Calculated properties

Formula; Symmetry; System; Theory; Result
tetragonal CuPd₂Ti; P4/mmm, #123; -; LDA; computed band gap 0.00 eV
AlCr₂Ti₂C₃ MAX phase; -; (101̄2) facet; PBEsol; surface energy 2.34 J/m²
FeCo2; I4/mmm; -; r2SCAN; "density 8.55 g/cm³; energy above competing phases 7 meV/atom; cohesive energy 4.85 eV/atom; states at Fermi level 0.62 per eV per atom"
monoclinic WNbS₅; Pm, #6; -; r²SCAN+rVV10; volume 20.1 Å³ per atom